Calculated properties

Within DFT-HSE06, tetragonal RbKMgH$_{4}$ (I4mm) is found to have a volume per atom of 17 Å³ per atom.
Within DFT-PBEsol, the tetragonal Fe$_{3}$Ni$_{4}$Ga(100) surface (I4/mmm) (t$_{film}$ = 8.8 Å) is found to have a magnetic moment of 1.2 μB per atom.
Within DFT-HSE06, the cubic ZrCoNiSn(110) surface (F-43m) (t$_{film}$ = 4.4 Å) is found to have a DOS near E$_{F}$ (about ±0.2 eV) of 0.856 states/eV per atom.
the orthorhombic Zr$_{6}$NO$_{2}$(001) surface (Pnnm) (t$_{film}$ = 14.6 Å) was studied in DFT-PBEsol, where its DOS near E$_{F}$ (about ±0.2 eV) equals 0.651 states/eV per atom.
Sb substituting for Se (site 7 of 7) in Sn3GeSSe7 (P3m1) (1 in 28) was studied in DFT (LDA) (remark: doubtful: it includes the strain energy of another functional's geometry), where its substitution energy equals 0.9 eV.
The point defect Cu$_{Ni}$ (site 2 of 3) in orthorhombic Sr$_{2}$Ni$_{4}$Ga$_{3}$Sn (C222) (1-in-12 replacement) was studied in DFT-r2SCAN, where its substitution energy equals 0.2 eV.
orthorhombic Ta$_{3}$V$_{3}$Co$_{10}$ (Imm2) was studied in PET-OMat-S (machine-learned potential), where its bulk modulus B equals 222 GPa.
hexagonal MgZnSSe (P6$_{3}$mc) was studied in N12-SX, where its theoretical E$_{g}$^dir equals 3.186 eV.
Y4ZnGa3 (Imm2) was studied in DFT-r2SCAN, where its enthalpy of formation equals -0.7 eV per atom.
The point defect Cu$_{Si}$ in akimotoite (magnesium metasilicate) (1-in-8 replacement) was studied in DFT-r2SCAN, where its substitution energy equals 8.3 eV.
the tetragonal Y$_{4}$AuAl$_{3}$(110) surface (P4/mmm) (t$_{film}$ = 10.1 Å) was studied in DFT-PBEsol, where its work function equals 3.5 eV.
orthorhombic Ti$_{2}$W$_{2}$CrMoCo$_{10}$ (Imm2) was studied in SevenNet-l3i5 (machine-learned potential), where its volume per atom equals 12 Å³ per atom.
Within LAK, the neutral point defect Va$_{Y}$ in trigonal Mg$_{3}$Y$_{3}$PdGa$_{2}$ (P31m) (27 atoms/cell) is found to have a DOS near E$_{F}$ (about ±0.4 eV) of 0.702 states/eV per atom.
The (100) surface of YPd3Au4 (Immm) (9.9 Å film) was studied in vdW-DF-cx (remark: doubtful: it includes the strain energy of another functional's geometry), where its surface energy per unit area equals 1.8 J/m2.
the hexagonal Au$_{2}$Bi$_{3}$(0001) surface (P6$_{3}$/mmc) (t$_{film}$ = 13.3 Å) was studied in r2SCAN+SOC (remark: doubtful), where its DOS near E$_{F}$ (about ±0.2 eV) equals 0.633 states/eV per atom.
Within DFT-r2SCAN, the neutral point defect Va$_{Si}$ in tetragonal Tl$_{2}$MnSiSe$_{4}$ (I-42m) (32 atoms/cell) (remark: not the ground state) is found to have a total spin moment m$_{s}$ of the cell of 16 μ_B and a maximum site-projected spin moment of 4.314 μ_B.
The neutral point defect As$_{Ga}$ in monoclinic ordered Ga$_{0.5}$Al$_{0.5}$As (Cm) (40 atoms/cell) was studied in DFT-r2SCAN, where its DOS near E$_{F}$ (about ±0.4 eV) equals 0.329 states/eV per atom.
tetragonal LiCd$_{2}$AlSe$_{4}$ (I-4) was studied in DFT-HSE06, where its theoretical maximum gap around the Fermi energy equals 2.692 eV and its theoretical ε(lowest unoccupied) − ε(highest occupied) equals 2.692 eV.
the tetragonal ordered PdGe$_{0.5}$Si$_{0.5}$(110) surface (P4mm) (t$_{film}$ = 19.3 Å) was studied in PET-MAD-S 1.6 (machine-learned potential), where its surface energy per unit area equals 0.7 J/m2.
Within vdW-DF2, a film, in (110) orientation, of AgIn$_{5}$ (about 9 Å thick, with cadmium in place of the outermost indium) (remark: doubtful) is found to have a DOS near E$_{F}$ (about ±0.2 eV) of 0.360 states/eV per atom.
Within DFT-r2SCAN, the rhombohedral TaW$_{6}$(10-10) surface (R-3) (t$_{film}$ = 10.3 Å) is found to have an average nearest-neighbor distance ⟨d$_{NN}$⟩ of 2.662 Å, a film thickness measured between the outermost atomic centers of 9.410 Å and a min. internuclear distance of 2.521 Å.
Within DFT-PBEsol, a film, in (11-20) orientation, of LaCrAs$_{2}$ (ca. 8 Å thick, in the ordered crystal's own setting) is found to have a DOS near E$_{F}$ (about ±0.2 eV) of 0.489 states/eV per atom, a spin polarization around the Fermi energy of 22.54 % and a maximum site-projected spin moment of 2.745 μ_B.
Within DFT-HSE06, the tetragonal Ti$_{2}$Ag(100) surface (I4/mmm) (t$_{film}$ = 4.4 Å) is found to have a theoretical band-gap energy of 0.0 eV.
Within MACE-MPA-0 (machine-learned potential), the point defect Sn$_{Ga}$ (12-fold site) in hexagonal IrGa$_{2}$ (P-62m) (1-in-18 replacement) is found to have a substitution energy of 0.9 eV.